DFT (r2SCAN) gives CdZn2STe2(11-20) surface in P3m1 (8.5 Å slab) a computed smallest direct gap of 2.065 eV.
hybrid DFT (HSE06) predicts that a neutral Hf monovacancy in ScHfN in P3m1 (27-atom supercell, elemental reference states) (remark: doubtful: it includes the strain energy of another functional's geometry) has a formation energy of 3.2 eV.
DFT-PBEsol predicts that Zr2Ti2C3(001) surface in C2/m (15.8 Å slab) has a work function of 3.3 eV.
DFT-PBEsol predicts that the (100) surface of CrRh3 in I4/mmm (7.5 Å film) has a magnetic moment of 0.4 μB per atom.
hybrid DFT (HSE06) gives substitutional Pb on the Zn site in LiNbO3-type ZnTiO3 (sublattice concentration 1/8) a substitution energy of 2.5 eV.
HISS gives Sr2Ru3O8(110) surface in C2/m (5.4 Å slab) a magnetic moment of 0.2 μB per atom.
DFT (LDA) predicts that TiV3O8 in Pm has a largest spin moment on one atom of 1.160 μB.
hybrid DFT (HSE06) predicts that a neutral Ga vacancy (site 1 of 3) in GaAlAs2 in Pm (48-atom cell, from the pure elements) (remark: doubtful: it includes the strain energy of another functional's geometry) has a formation energy of 4.7 eV.